Calculated properties

Formula	Symmetry	System	Method	Remark	Result	experimental value
ZnTe	F-43m	+1.5% shear strain between [001] and [110]	HLE16	-	theoretical direct gap E_g,dir 2.076 eV	unstrained ZnTe (F-43m): band gap 2.26 eV (bulk)
Eu2O2S	P-3m1	-	r2SCAN	-	mean atomic volume 18 Å^3/atom	-
AuRh	P-6m2	in the IrRh lattice	HISS	-	theoretical bandgap energy 0.0 eV	-
Ba2GaNbO6	Fm-3m	-	MACE-MPA-0+D3(BJ) (machine-learned potential)	-	bulk modulus K 152 GPa	-
MgGeP2	I-42d	-	GW (G0W0 from r2SCAN)	-	theoretical direct gap E_g,dir 2.142 eV	MgGeP2 (sphalerite, F-43m): band gap 2.0 eV
FePt2Ni	P4/mmm	-	HSE06	without LO-TO splitting	highest Γ-point phonon frequency 246 cm-1	-
AgCuCo2O4	P-6m2	on the lattice of AgCuFe2O4	r2SCAN	doubtful: it relaxed to a cell whose proportions differ from the given one's by over 8%	theoretical bandgap energy 0.7 eV	-
La2NiGa	Amm2	-	OFR2	-	theoretical bandgap energy 0.0 eV	-
CoB2	P63/mmc	on the lattice of RuB2	PBEsol	without LO-TO splitting	highest Γ-point phonon frequency 614 cm-1	-
FrCdCl3	Pm-3m	-	PET-MAD-S 1.6+D3(BJ) (machine-learned potential)	-	Hill shear modulus 19.10 GPa; Hill-averaged Young's modulus 49.38 GPa; elastic modulus C11 72.90 GPa; elastic modulus C12 23.08 GPa; elastic modulus C44 15.98 GPa; Poisson's ratio ν_H in the Hill approximation 0.293	-
ordered AlSI0.5Br0.5	Cm	[010]–[100] shear strain: +3.6%	r2SCAN+D3(BJ)	-	lowest zone-center optical phonon frequency (negative if imaginary) 38.77 cm-1	-
Ti3VCN3	R3m	-	optPBE-vdW	-	density of states within about 0.2 eV of the Fermi energy 0.426 states/eV per atom	-
Hf4NbMoC6	C2/m	-	HISS	-	density of states within about 0.4 eV of the Fermi energy 0.191 states/eV per atom	-
MgO2	Pa-3	-1% biaxial strain in the (001) plane	PBEsol	-	lowest zone-center optical phonon frequency (negative if imaginary) 215.4 cm-1; average high-frequency dielectric constant 3.021; n_avg (long-wavelength limit, mean over directions) 1.738	-
wurtzite BAs	-	under uniaxial strain of -1.5% in the [0001] direction	GFN1-xTB (tight binding)	-	theoretical direct gap E_g,dir 2.495 eV	unstrained BAs (F-43m): smallest direct gap 4.12 eV (298 K, ellipsometry)
Cu2InN	R-3m	-	r2SCAN	-	formation energy per atom 0.5 eV per atom	-